a mean-field microkinetic model on r2SCAN+rVV10//rev-vdW-DF2 (worse than guessing on published processes) run on thermal ALD of Ru on Ru(0001) from Ru(cymene)(chd), then HI, then H2, doses: 10 Pa for 2 s then 100 Pa for 10 s then 100 Pa for 10 s, with 5 s purges, chd: 1,3-cyclohexadiene, cymene: p-cymene (remark: this model missed its lab check; the model has no sink for the precursor's carbon, so any that stays limits growth; no growth of Ru, with solid C favoured; that may be false, as this functional puts deposition too far uphill; not yet steady) finished: net Ru GPC at 100 °C = 0.086 atoms/nm²